compound; space group; system; method; remark; result
HfMn3Ta2; -; (110) thin film, thickness: approx. 9 Å; EV93; -; net magnetic moment μ 0.45 Bohr magnetons per atom
B4GaP5; Imm2, No. 44; silicon replacing boron (Si(B)) (site 1 of 2), 1 out of 12; GGA-PBEsol; -; calculated energy gap between occupied and unoccupied states 0.000 eV
Nb2Pd; P4/nmm, No. 129; silver replacing palladium (Ag(Pd)), 1 out of 8; r²SCAN; -; "lattice constant a 3.306 Å; unit-cell parameter c 9.385 Å; mean dopant–neighbour distance over the 14 closest atoms 2.981 Å; volume change per atom 0.551 %"
GeMnNi4(100); C2/m, No. 12; d_slab = 3.7 Å; r²SCAN; -; E_surf 2.22 J/m^2
Al4As4GaP(100); Imm2, No. 44; d_slab = 8.0 Å; HSE; -; VBM depth below vacuum 5.87 eV
NbCo6Al5; Cmmm; (010) surface, 6.1 Å film; r²SCAN; doubtful; work function Φ 4.80 eV
CoNi2Si4V2; P3m1, No. 156; -; r²SCAN; -; "lattice constant a 3.779 Å; unit-cell parameter c 9.701 Å; ρ 5.404 g/cm³; average nearest-neighbor distance 2.329 Å; separation of the closest pair of atoms 2.298 Å"
AgCu2PS4; Pmn21; Br substituting for S (site 1 of 3), 1 in 16; B1WC; -; "calculated energy gap between occupied and unoccupied states 0.948 eV; net spin magnetisation per cell 1 μ_B; maximum site-projected spin moment 0.198 μ_B"
Fe5Mn2(100); P-1, No. 2; d_slab = 8.7 Å; HSE12s; -; work function Φ 3.94 eV
monoclinic MoO4Zn(001); -; d_slab = 7.3 Å; GGA-PBEsol; -; VBM depth below vacuum 7.64 eV
NiAu2Zn3; -; (101) film, about 9 Å thick (on the ordered crystal's own axes); HSE; -; density of states N(E) averaged over approximately E_F ± 0.2 eV 0.256 states/eV per atom
HfIn2O5(001); Cmcm, No. 63; d_slab = 5.4 Å; GGA-PBEsol; -; VBM depth below vacuum 5.48 eV
Ag2Rb2S2Se2Zr; C2, No. 5; tantalum replacing zirconium (Ta(Zr)), 1 out of 4; r²SCAN; -; substitutional energy 2.85 eV
AlAs3BGa(100); Imm2, No. 44; d_slab = 9.4 Å; HSE; -; calculated band-gap energy 0.51 eV
F6K2Ni; Fm-3m, No. 225; -; r²SCAN; -; "calculated maximum bandgap in the neighbourhood of the Fermi energy 2.529 eV; calculated energy gap between occupied and unoccupied states 2.529 eV"
Ca3LaGe2; Pmc21; -; HSE; -; calculated band-gap energy 0.00 eV
Br6Cs2IrLi; P-3m1, No. 164; -; GGA-PBEsol; -; electron effective mass 1.08 m_0
RuYZn2; I4/mmm, No. 139; neutral missing ruthenium atom (v(Ru)), 32 atoms per supercell; r²SCAN; -; density of states N(E) averaged over approximately E_F ± 0.4 eV 0.390 states/eV per atom
Co6Si6Zr; P6/mmm, No. 191; -; MACE-MPA-0 (machine-learned potential); -; frequency of the lowest Γ-point optical mode (negative values denote imaginary frequencies) -46.05 cm⁻¹
BaHfSe3; Cmcm, No. 63; -; r2SCAN+SOC; -; orientationally averaged effective hole mass (harmonic average) 0.758 m_0
C8Si5W3; Pm, No. 6; tin replacing carbon (Sn(C)) (site 6 of 8), 1 out of 16; TM; doubtful: it includes the strain energy of another functional's geometry; substitutional energy 3.08 eV
MnFe2Ni; I4/mmm; (100) surface, 6.9 Å film; HSE; -; calculated band-gap energy 0.00 eV
Ba2MnO3; C2/c, No. 15; strontium replacing barium (Sr(Ba)) (site 2 of 2), 1 out of 8; r²SCAN; not the ground state; substitutional energy -0.03 eV
ScRu2Bi; -; (110) film, about 9 Å thick, with Cu for the outermost Ru; GGA-PBEsol; -; "average nearest-neighbor distance 2.729 Å; thickness t measured between outermost atomic centres 7.279 Å; first-neighbor distance from a substitutional site to the film's host atoms 2.676 Å"